First-principles data

The reaction O-H* + Hf(NEtMe)4 → O-Hf(NEtMe)3* + HNEtMe (Hf(NEtMe)4 = tetrakis(ethylmethylamido)hafnium) at a full inhibitor layer of (dimethylamino)trimethylsilane (bound by SiMe3(NMe2) + H* → SiC3H9* + C2H7N; 2.5 per nm²), less one molecule per cell, on OH-terminated amorphous HfO2 (6.7 OH nm⁻²) (at a gas pressure of 10 Pa, in a 1.19 nm² simulation cell) was studied in transition-state theory on r2SCAN+rVV10 (remark: not checked against measurements; crowded by its periodic images; from a constrained structure, not a true saddle; one patch of a glass that a learned potential made; the top may be a constrained point on the way into the layer; with estimated vibrations), where its log10 of the net rate per site in s⁻¹ at 150 °C, ignoring competing reactions equals -1.5 and its log10 of the net rate per site in s⁻¹ at 250 °C, ignoring competing reactions equals -2.9.

Within transition-state theory on rev-vdW-DF2//r2SCAN+rVV10, the reaction F* + Hf(MeCp)2Me(OMe) → OMe* + Hf(MeCp)2MeF (Hf(MeCp)2Me(OMe) = methoxo(methyl)bis(methylcyclopentadienyl)hafnium) on a-SiO2 with 4.1 F/nm² (at a gas pressure of 10 Pa, in a 1.45 nm² simulation cell) (remark: this method missed its lab check on sticking probabilities; a higher saddle may lie on the way; an unconfirmed saddle; from a constrained structure, not a true saddle; one patch of a glass that a learned potential made; the adsorbed molecule has a nearly broken bond; the slab has a lower form) is found to have a log k (base 10, k in s⁻¹) for the surface reaction from the adsorbed state at 250 °C of 6.3.

Within transition-state theory on optB88-vdW//r2SCAN+rVV10, the reaction [C6H6N]* + HfCl4 → Cl* + [C6H6N]HfCl3* at a full inhibitor layer of aniline (bound by aniline → C6H6N* + ½ H2; 2.7 per nm²) on clean tungsten (110) surface (at a gas pressure of 10 Pa, in a 1.48 nm² simulation cell) (remark: not checked against measurements; from a constrained structure, not a true saddle; the product can fall back, so it assumes a further step that takes 1 s; with estimated vibrations) is found to have a log10 of the net rate per site in s⁻¹ at 150 °C, ignoring competing reactions of -2.6, a log10 of the net rate per site in s⁻¹ at 250 °C, ignoring competing reactions of -4.8 and a log10 of the net rate per site in s⁻¹ at 350 °C, ignoring competing reactions of -6.2.

Within r2SCAN+rVV10, trimethylgallium adsorbed on a full inhibitor layer of aniline (bound by aniline → C6H6N* + ½ H2; 4.5 per nm²) on pristine TiN(100) (simulation cell cross-section 1.78 nm²) is found to have a closest Ga···C contact, Ga of the molecule to C of an inhibitor of 2.86 Å, a height of the precursor Ga atom above the topmost heavy atom of the undisturbed layer of 2.3 Å and a q_Bader of the adsorbed molecule of -0.03 e.

Within transition-state theory on rev-vdW-DF2//r2SCAN+rVV10, the reaction [C2H5S]* + Hf(NMe2)4 → NMe2* + [C2H5S]Hf(NMe2)3 (Hf(NMe2)4 = tetrakis(dimethylamido)hafnium) at a full inhibitor layer of diethyl disulfide (bound by Et2S2 → 2 C2H5S*; 2.5 per nm²), less one molecule per cell, on clean ruthenium (0001) surface (at a gas pressure of 10 Pa, in a 1.57 nm² simulation cell) (remark: not checked against measurements; an unconfirmed saddle; with estimated vibrations) is found to have a log k (base 10, k in s⁻¹) for the surface reaction from the adsorbed state at 250 °C of 4.1.